## clean titanium (0001) surface, ordered monolayer of the carboxylic acid C13H26O2 (R-COOH → RCOO* + ½ H2, R = dodecyl), packing density 4.49 molecules/nm², 1 per supercell
rev-vdW-DF2 results
remark: this kind of calculation missed its lab check; r2SCAN+rVV10's magnetism here may be an artefact; such tilts were far too large; a carboxylate has bent over, and binds through its carbon too; without spin, though the layer may be magnetic
tilt of the tails from the surface normal: 40 degrees

## bare Rh(111), ordered monolayer of the thiol C11H24OS (R-SH → RS* + ½ H2, R = 11-hydroxyundecyl), 4.02 molecules per nm², 1 per cell
rev-vdW-DF2 results
remark: this kind of calculation missed its lab check; such tilts were far too large
tilt of the tails from the surface normal: 46 degrees

## clean platinum (111) surface, ordered monolayer of the sulfonic acid C10H5F17O3S (R-SO3H → RSO3* + ½ H2, R = 1H,1H,2H,2H-perfluorodecyl), packing density 3 molecules/nm², 1 per supercell
rev-vdW-DF2 results
remark: this kind of calculation missed its lab check; such tilts were far too large
tilt of the tails from the surface normal: 47 degrees

## bare tetragonal W2N(001), of the β-Mo2N type, ordered monolayer of the thiol C10H5F17S (R-SH → RS* + ½ H2, R = 1H,1H,2H,2H-perfluorodecyl), packing density 2.73 molecules/nm², 1 per supercell
rev-vdW-DF2 results
remark: this kind of calculation missed its lab check; such tilts were far too large
tilt of the tails from the surface normal: 46 degrees